DFT results

Compound; Symmetry; Case; Functional; Result; measured
Mg8Ni3Mn2O13; P1; elements: Mg and Ni; r²SCAN+U; minimum Mg/Ni site-exchange energy -0.06 eV; -
ZnBe4Te5; I-4m2; temperature: 300; r²SCAN; "lattice contribution to the c-axis thermal conductivity at 300 K from Boltzmann transport theory at the r2SCAN level 14.13 W/mK; lattice thermal conductivity enhancement on isotopic purification at 300 K (r2SCAN) 20.4 %"; -
WO2; Pbcn; -; r²SCAN+rVV10; ΔE_f -2.10 eV per atom; WO2 (P21/c): formation enthalpy -2.037 eV/atom (298.15 K)
AlSb; P42/mnm; -; r²SCAN+rVV10; magnetic moment per atom 0.00 μB/atom; -